Computed values

Task: estimate the ωB97M-V/SMD//B3LYP-D4 with no outer waters result for the water-solvated [Fe(H3SiO4)2(H2O)4] complex (octahedral, quintet, ligand bound by 2 O, protonated at O ×6; ligand, in any protonation state: silicate).
Answer: minimum Fe–O(ligand) Wiberg bond order 0.18, highest Wiberg bond order from Fe to the ligand's O 0.29, lowest Fe–OH2 Wiberg bond index 0.10 and highest Wiberg bond index (WBI) between Fe and a coordinated water molecule 0.14